First-principles data

Calculations on the reaction Si-OH + H2 → Si-H + H2O of one molecule with one Si-OH bond in amorphous SiO2 with one OH group to six Si (modelled as Si36O75H6) (at one 1.62 Å bond picked as typical, with the attacked Si bonded to 4 O, and the leaving O to 1 H and 1 Si at an angle of 116° to the bond) with r2SCAN+rVV10 (remark: this method missed its lab check on reaction energies; the glass is a bond-switching model) yield an energy of reaction (referenced to the free gas and pristine glass, with the byproduct desorbed to the gas phase, negative when favorable) of 1.23 eV. Calculations on SiICH$_2$CHCH$_2$(ads) → CH$_2$CHCH$_2$(ads) + SiI(ads) on CoSi$_2$(111) with Si termination with r2SCAN+rVV10//rev-vdW-DF2 (remark: not checked against measurements) yield a reaction energy at infinite separation of the adsorbed species of -0.21 eV. With rev-vdW-DF2, we obtain for the reaction Ru(EtCp)2* → Ru(EtCp)* + (EtCp)* on Ru(10-11) (remark: this method puts whole depositions too far uphill) a reaction energy at infinite separation of the adsorbed species of -3.01 eV. Calculations on the reaction cyclo[CH(CH3)CH2CH2CH2CH2CH2]* → cyclo[C(CH3)CH2CH2CH2CH2CH2]* + H* on Mo(110) with RPBE//rev-vdW-DF2 (remark: not checked against measurements) yield a reaction energy at infinite separation of the adsorbed species of 0.36 eV.